Ag3In2Sn in P4/mmm, Hg substituting for In, 1 in 8 | PBEsol+D3(BJ) | N(E) within ~0.4 eV of E<sub>F</sub> 0.334 states/eV per atom
hexagonal Co<sub>3</sub>Cu in P-6m2, nickel-on-cobalt substitution (next to 12 Co), doped with 16.7% nickel | DFT (PBE) | N(E) within ~0.4 eV of E<sub>F</sub> 1.025 states/eV per atom | spin polarization near E<sub>F</sub> -65.79 % | net μ<sub>spin</sub> per cell 8.87 Bohr magnetons | highest spin moment of any atom 1.692 Bohr magnetons